{"compound": "gamma-silicon nitride", "method": "DFT (PBE)", "remark": "doubtful: it includes the strain energy of another functional's geometry", "total energy with respect to the P63/m structure [meV atom⁻¹]": 120.0}
{"compound": "CsSnI2Br perovskite", "space_group": "P4/mmm", "system": "-2% uniaxial strain along [100]", "method": "PET-OMat-S (machine-learned potential)", "strain-induced change in total energy [meV atom⁻¹]": 2.387, "uniaxial tensile stress (negative in compression) [GPa]": -0.834}
{"compound": "ordered Ge0.5Si2.5N4", "space_group": "Pm", "system": "(001) biaxial strain, ε = +1.5%", "method": "DFT (PBE)", "average volume per atom [Å3/atom]": 11.2}
{"compound": "cubic calcium zirconate", "space_group": "Pm-3m", "method": "DFT (PBE)", "theoretical Eg [eV]": 3.30}